Calculated properties

ZrCo2Si2 (space group I4/mmm), r2SCAN structure | LAK + Boltzmann transport with a constant mean free path (remark: the same calculation in r2SCAN missed its lab check) | apparent carrier density 1/(e·abs(⟨R$_H$⟩)) at 295 K 25.1 ×10²² cm⁻³ | Hall mobility μ$_H$ at 295 K per nanometer of mean free path 0.187 cm² V⁻¹ s⁻¹
TiSi (space group Pnma), free-standing 0.18 nm thick (010) film, 1 atomic layer | RPBE on rescaled r2SCAN geometries (remark: this method missed its lab check on elements' work functions; partly reconstructed from the ideal cut; counted from a Fermi level inside its gap) | electron work function 4.16 eV
F⁺ fragment ion production via e⁻ + Si(CF$_3$)F$_2$ → Si(CF$_3$)F + F⁺ + 2e⁻ in the gas phase | PBE0-D3(BJ)//ωB97X-D3(BJ) (remark: not checked against measurements) | thermodynamic energy threshold E$_{thr}$ at 0 K 22.48 eV
single gas-phase pair of neutral K and Se atoms, lowest electronic state found, head-on collision, by centre-of-mass energy | scalar-relativistic LDA (remark: not checked against measurements) | apsis of the collision at 1000 eV 0.530 angstrom | apsis of the collision at 3000 eV 0.3596 angstrom
Σ11 (113) symmetric tilt grain boundary about the [1-10] axis in fluorite CoSi$_2$, with P substituting for Si, 1.07 solute atoms per nm² | RPBE (remark: not checked against measurements) | segregation energy relative to the equivalent site in bulk CoSi$_2$ (negative if bound), most stable site -0.26 eV
gaseous FeBr2(CO), name: dibromo(carbonyl)iron | ωB97M-V//ωB97X-D3(BJ) | Fe 3d AO contribution to the ionized MO (vertical ionization) 94 % | root-mean-square radius of the orbital emptied on vertical ionisation 0.9 angstrom
gas-phase dissociation Hf(iPr)(OMe)3⁺ → Hf(iPr)(OMe)2 + OCH3⁺ (rearranged) | ωB97M-V//ωB97X-D3(BJ) (remark: not checked against measurements) | dissociation energy (T = 0 K) 5.27 eV
gas-phase dissociative electron attachment e⁻ + Ir(acac) → Ir + acac⁻, acac: acetylacetonato | B2GP-PLYP-D3(BJ)//ωB97X-D3(BJ) (remark: not checked against measurements; includes a large, rough spin-orbit shift) | thermodynamic energy threshold E$_{thr}$ at 0 K 0.56 eV
hydroxylated bixbyite In2O3(111), with 3.4 bridging OH per nm², after adsorbing 2.3 HCl per nm², 1.78 nm² cell | r2SCAN+rVV10 (remark: a rebuilt layer, which a real surface needn't reach; from a provisional projection) | initial-state average ICOHP of the back bonds to O left unbroken, for surface In that gains 1 added Cl neighbors -3.56 eV | final-state average ICOHP of the unbroken back bonds to O of surface In atoms having 1 added Cl neighbours -3.45 eV
Mo(CO)6 adsorbed on (112)-oriented, Si-terminated tetragonal MoSi2 after predeposition of 15.7 Si atoms per nm², 1.65 nm² surface supercell | rev-vdW-DF2 (remark: the surface itself rearranges; the layer rearranges into a lower form than its reference; the search may have missed a lower arrangement of the layer; the layer is metastable) | net charge of the adsorbed species by Bader analysis -0.07 e | adsorption-induced work function shift Δφ 0.06 eV | highest harmonic wavenumber of the adsorbate 2096 cm-1
the Σ17 (410)[001] symmetric tilt grain boundary in bcc W | r2SCAN meta-GGA (remark: this method missed its lab check) | grain-boundary energy γ$_{GB}$ 2.733 J m-2 | interfacial excess volume per unit area 0.29 angstrom
bare ruthenium(0001), reaction [C4H9S]* + Ti(NMe2)4 → NMe2* + [C4H9S]Ti(NMe2)3 (Ti(NMe2)4 = tetrakis(dimethylamido)titanium) at a full inhibitor layer of butanethiol (bound by BuSH → C4H9S* + ½ H2; 5.7 per nm²), 1.57 nm² cell, gas at 10 Pa | transition-state theory on rev-vdW-DF2//r2SCAN+rVV10 (remark: not checked against measurements; a structure isn't fully relaxed; a surface atom is drawn up, over an unknown barrier; an inhibitor lifts off the surface, over an unknown barrier; from a constrained structure, not a true saddle; its electronic state is in doubt; with estimated vibrations) | log10 of the first-order rate constant for reaction of the adsorbed species, in s⁻¹, at 250 °C -58.9
gaseous BMe(OtBu), name: (tert-butoxo)(methyl)boron | ωB97X-D3(BJ) | Hirshfeld charge of the boron atom 0.11 e | methyl ligand Hirshfeld charge q(Me) -0.06 e | Hirshfeld partial charge of the tert-butoxo ligand -0.05 e | B Hirshfeld spin population 0.70 | methyl Hirshfeld spin population 0.13 | Hirshfeld spin density on the OtBu ligand 0.17
Pca21-phase ZrO$_2$ doped with 3.12% La and 3.12% Y (cation-site basis) and containing 1.56% compensating O vacancies (O-site basis), stress-free, one quasi-random Zr30LaYO63 cell, uniform polarization reversal through the tetragonal structure | HSE06 on r2SCAN+rVV10 geometries | calculated energy band gap (at the transition state) 5.06 eV
diffusion of the interstitial Cu along the Σ5 (310)[001] symmetric tilt grain boundary in rock-salt TiN | r2SCAN meta-GGA (remark: not checked against measurements) | segregation energy referenced to the identical defect in bulk TiN (negative values favor segregation) -5.77 eV
gas-phase ion-pair formation e⁻ + YCl3(NCMe) → YCl2(NCMe)⁺ + Cl⁻ + e⁻, NCMe: acetonitrile | ωB97M-V//ωB97X-D3(BJ) (remark: not checked against measurements) | thermodynamic energy threshold E$_{thr}$ at 0 K 7.28 eV
the aqueous equilibrium [Pb(H2O)6]²⁺ + H3SiO4⁻ ⇌ [Pb(H3SiO4)(H2O)3]⁺ + 3 H2O, ligand, in any protonation state: silicate | r2SCAN-D4/SMD//B3LYP-D4 with 12 explicit outer waters (remark: the same calculation in ωB97M-V/SMD missed its lab check; the method's mean absolute error on like measurements is 1.9 log units) | log stability constant (log₁₀ K) at 25 °C 3.9
SiH$_4$* -> SiH$_3$* + H* on δ-Ni$_2$Si(100) with Ni termination, in the b < a < c setting | rev-vdW-DF2 | silicon-hydrogen distance in the activated complex (bond being broken) 2.10 angstrom | magnitude of the imaginary frequency at the transition state in the rigid-slab approximation 310 cm-1 | Bader charge on the adsorbate in the transition state (net) 0.00 e | ZPE correction to the forward barrier -0.04 eV
gas-phase reaction Zr(MeCp)F3 → Zr(MeCp)F2 + F | ωB97M(2)//PBE0-D3(BJ) (remark: not checked against measurements) | bond-breaking enthalpy at 298 K 625.5 kJ mol⁻¹
gaseous AlBr, name: aluminium monobromide | ωB97M-V without VV10//ωB97X-D3(BJ) (remark: not checked against measurements) | static electronic polarizability (α$_{xx}$ + α$_{yy}$ + α$_{zz}$)/3 9.08 Å3
4H-SiC (space group P63mc), interstitial Ni, 4H polytype, charge +2, spin 1, about C3v symmetry, nucleus: Si with 4 C at 1.87 to 1.91 Å, 3.97 Å from the atom with the most spin, mean of 3 alike | HSE06 hybrid DFT | net unpaired spin inside the atomic Voronoi polyhedron 0.024 electrons | s contribution to the site's PAW-sphere spin magnetisation 0.003 electrons | net p-electron spin within the atom's projector augmented-wave sphere 0.015 electrons | N$_d$↑ − N$_d$↓ in the atom's PAW sphere 0.002 electrons
the gas-phase dissociation AuCl(PH3)⁺ → AuCl + PH3⁺ | ωB97M-V//ωB97X-D3(BJ) (remark: not checked against measurements) | dissociation energy (T = 0 K) 2.62 eV
OH-covered amorphous SiO$_2$ (4.1 nm⁻²), etch step (*O)3SiF + HF(g) + H2O(g) → (*O)2SiF2 + *OH + H2O(g) (HF breaking the Si-O back bond, with H2O as the proton's relay), at a site where one Si atom starts bonded to F at 1.59, O at 1.60, O at 1.62, O at 1.63 Å, 1.45 nm² cell | transition-state theory on rev-vdW-DF2//r2SCAN+rVV10 (remark: r2SCAN+rVV10 missed its lab check on barriers; a higher saddle may lie on the way; one patch of a glass that a learned potential made; one site of one small amorphous model; the reference surface relaxed to a lower form; the surface is metastable, as it has a lower form) | log10 of the surface reaction rate constant in s⁻¹ at 25 °C, from the adsorbed state 0.4 | log10 of the surface reaction rate constant in s⁻¹ at 250 °C, from the adsorbed state 5.1 | log10 of the surface reaction rate constant in s⁻¹ at 600 °C, from the adsorbed state 7.5
Pca2_1 ZrO$_2$ (101) slab in vacuum (8 cation layers), polar axis c, at +1.5% biaxial strain, bare | HSE06 on r2SCAN+rVV10 geometries (remark: not checked against measurements) | E$_{rel}$ of the parent bulk at equal strain (ref. unstrained bulk m-phase, P21/c) 81.5 meV per cation
Al$_3$Sc (space group Pm-3m), Ni solute, rich limits set by the pure elements or spontaneous vacancies, ignoring other compounds | PBEsol on r2SCAN geometries (remark: the same calculation in r2SCAN missed its lab check) | equilibrium activation energy for diffusion by the Al vacancy mechanism, relative to its most stable site (Al-rich limit) 2.92 eV | equilibrium activation energy for diffusion by the Al vacancy mechanism, relative to its most stable site (Sc-rich limit) 2.29 eV
gaseous osmium tetroxide (OsO4), Os atom (bonded to 4 O), isolated molecule | r2SCAN on r2SCAN+rVV10 geometries | ground-state Bader charge of Os 2.54 e | final-state Bader charge of Os, including the core-hole charge 2.12 e
NiSi2 (space group Fm-3m), Ni vacancy | r2SCAN + dilute-defect thermodynamics (remark: not checked against measurements; the real crystal may never be dilute in its defects) | low-T effective defect formation energy, E$_f$^eff, for the on-stoichiometry crystal 0.62 eV
PF$_3$* on Co/Si-terminated CoSi(100) with Si* preadsorbed at 15.4 nm⁻², 1.17 nm² cell | rev-vdW-DF2 | net charge of the adsorbed species by Bader analysis -0.76 e | adsorption-induced work function shift Δφ 0.50 eV | highest harmonic wavenumber of the adsorbate 760 cm-1
amorphous SiBCN with 8% H (modelled as Si28B24N54C8H10), reaction Si-C + H2 → Si-H + H-C of one molecule with one Si-C bond, at one 1.9 Å bond picked as typical, with the attacked Si bonded to 3 N and 1 C, and the leaving C to 2 B and 2 Si at angles of 99°, 107° and 119° to the bond | r2SCAN+rVV10 (remark: barely checked against measurements; the glass is a bond-switching model; other bonds change too; this glass's gap and easiest reactions may be those of defects; probably about 0.2 eV too low, to judge by coupled cluster on molecules) | barrier height ΔE‡ relative to the infinitely separated molecule and glass 3.38 eV | activation barrier ΔE‡ referenced to the molecule's most stable precursor state at the bond 3.57 eV
interstitial Li in amorphous SiBCN containing 8% H, charge +1, mean over cells | RPA on r2SCAN's orbitals (remark: not checked against measurements; the glass is a bond-switching model; the guest binds to a flaw of the glass in some cells; from 1 of 3 cells) | E$_m$ − E$_m$(r2SCAN) for migration 10 Å from the lowest site 0.01 eV
bare Mo(110), reaction MoO2Cl2 → MoO2Cl* + Cl* at a full inhibitor layer of pyrrole (bound by pyrrole → C4H4N* + ½ H2; 4.6 per nm²), less one molecule per cell,, 1.54 nm² cell, gas at 10 Pa | transition-state theory on rev-vdW-DF2//r2SCAN+rVV10 (remark: not checked against measurements; from a constrained structure, not a true saddle; the inhibitors move aside, over an unknown barrier; with estimated vibrations) | E$_a$(from adsorbed state, 400 °C) in the Arrhenius rate law 2.12 eV | log10 of the first-order rate constant for reaction of the adsorbed species, in s⁻¹, at 400 °C -2.7 | decadic logarithm of the reverse reaction rate constant, k in s⁻¹, at 400 °C 12.0 | log10 of the one-way (forward) rate per site in s⁻¹ at 400 °C, with no reverse reaction -2.7
the reaction Al(acac)(CH3)* → Al(CH3)* + acac* on Al-terminated RuAl(100), acac: acetylacetonate | harmonic transition-state theory on rev-vdW-DF2 (remark: this method missed its lab check on barriers) | log10 of the forward rate constant in s⁻¹ at 200 °C -7.9 | log10 of the forward rate constant in s⁻¹ at 300 °C -3.7 | log10 of the forward rate constant in s⁻¹ at 400 °C -0.8 | log10 of the reverse rate coefficient in s⁻¹ per surface site at 300 °C, for unit coverages of the reacting species 12.5